Simulation summary

Formula  Functional  Remark  Result
ZnGa₂O₄(001) with a Cr(110) overlayer  r²SCAN+rVV10 with HSE06 band edges  -  barrier height Φ_Bn 0.57 eV
GaSe(0001) (P6₃/mmc) contacted by MgAg(110)  r²SCAN+rVV10 with HSE06 band edges  this method failed a lab check: a barrier's change between two metals on one substrate  barrier height Φ_Bn 0.26 eV; barrier height Φ_Bp 1.53 eV
interface between a-Sc₀.₈Ga₀.₂O₁.₅ and InAlAs₂  r²SCAN with hybrid band edges  a learned potential made the glass; this method failed its lab check  conduction band discontinuity ΔE_c (positive if higher in Sc₀.₈Ga₀.₂O₁.₅) 1.588 eV; valence band discontinuity ΔE_v (positive if higher in InAlAs₂) 2.828 eV
WP₂/AlGaN₂(0001) interface  r²SCAN with HSE06 band edges  this method failed its lab check  barrier height Φ_Bn 1.58 eV; barrier height Φ_Bp 2.60 eV
MoSi₂/Si(001) interface, with In segregation  r²SCAN with HSE06 band edges  this method failed its lab check  barrier height Φ_Bn 0.71 eV; barrier height Φ_Bp 0.41 eV
amorphous Ta0.9Sn0.1O2.45 on GaN  r²SCAN with hybrid band edges  a learned potential made the glass; this method failed a lab check: barrier for electrons  conduction band discontinuity ΔE_c (positive if higher in Ta₀.₉Sn₀.₁O₂.₄₅) 1.244 eV
Sb₂Se₃(100) contacted by LiPd(10-10)  r²SCAN+rVV10 with HSE06 band edges  this method failed a lab check: a barrier's change between two metals on one substrate  barrier height Φ_Bn 0.61 eV; barrier height Φ_Bp 0.73 eV
rhombohedral LaAlO₃(11-20) contacted by NiSb(10-10)  r²SCAN+rVV10 with HSE06 band edges  this method failed a lab check: a barrier's change between two metals on one substrate  barrier height Φ_Bn 1.95 eV; barrier height Φ_Bp 3.29 eV
VP/α-Ga₂O₃(0001) interface  r²SCAN with HSE06 band edges  this method failed its lab check  barrier height Φ_Bn 0.56 eV; barrier height Φ_Bp 4.06 eV
Ni₂Si/CdZnTe₂(001) interface  r²SCAN with HSE06 band edges  this method failed a lab check: a barrier's change between two contacts on one III–V crystal; this method failed a lab check: a barrier's change between two nitrides or other such compounds on Si or Ge  barrier height Φ_Bn 0.84 eV; barrier height Φ_Bp 0.64 eV
interface between a-Zr₀.₈Ca₀.₂O₁.₈ and GaN  r²SCAN with hybrid band edges  a learned potential made the glass; this method failed a lab check: barrier for electrons  conduction band discontinuity ΔE_c (positive if higher in Zr₀.₈Ca₀.₂O₁.₈) 1.526 eV
Tl(0001) on LaGaO3(100) (orthorhombic perovskite structure)  r²SCAN+rVV10 with HSE06 band edges  -  barrier height Φ_Bn 1.79 eV
SiGe(110) contacted by TmMg(100)  r²SCAN+rVV10 with HSE06 band edges  this method failed a lab check: a barrier's change between two metals on one substrate; 4f levels left out  barrier height Φ_Bn 0.52 eV; barrier height Φ_Bp 0.48 eV
1L GaTe contacted by ZrTe₂  r²SCAN+rVV10 with HSE06 band edges  this method failed a lab check: a barrier's change between two contacts, against spectra  barrier height Φ_Bn 1.362 eV; barrier height Φ_Bp 0.761 eV
interface between a-Hf₀.₈Sr₀.₂O₁.₁N₀.₄₇ and GaN  r²SCAN with hybrid band edges  a learned potential made the glass; this method failed a lab check: barrier for electrons  conduction band discontinuity ΔE_c (positive if higher in Hf₀.₈Sr₀.₂O₁.₁N₀.₄₇) 1.389 eV
HfNi2Ga on BeTe(001)  r²SCAN with HSE06 band edges  this method failed its lab check  barrier height Φ_Bn 1.84 eV; barrier height Φ_Bp 0.57 eV